Li3W2N5 (I41, #80) by an optimally tuned hybrid (PBE-based, with a spin-orbit correction) -> calculated excess of the least direct gap over the band gap, by the optimally tuned hybrid 0.05 eV
dhcp lanthanum metal (P63/mmc, #194), (20-23) surface plane by r2SCAN+rVV10 -> work function 3.04 eV; vs observed: La (α, hexagonal, P63/mmc): work function 3.5 eV